Simulation summary

With DFT-r2SCAN, we obtain for an O vacancy near the interface of m-ZrO2(001) on a-SiO2 (5.9 Å into monoclinic ZrO2 from interface 2, site bonded to 3 Zr) (remark: one site in one model; shallow levels aren't counted) a favoured charge state with the Fermi level at the valence band edge of monoclinic ZrO2 of 2 e and a lowest-energy charge state with EF at the CBM of monoclinic ZrO2 of 0.00 e.